At the TASK level, a silicon vacancy close to the interface between a SiO₂ overlayer and 4H-SiC(11̄00) (on the 4H-SiC side, 2.1 Å from interface 2, site with 4 C nearest neighbors) (remark: one site in one model; the defect moves or rebonds away from this site; includes a wider rearrangement of the stack; the same calculation in HSE06 missed its lab check) shows a thermodynamic transition level ε(+2/+1) relative to the 4H-SiC valence band maximum of 0.88 eV, a thermodynamic transition level ε(+1/0) relative to the 4H-SiC valence band maximum of 2.17 eV and a thermodynamic transition level ε(0/-2) relative to the 4H-SiC valence band maximum of 2.05 eV.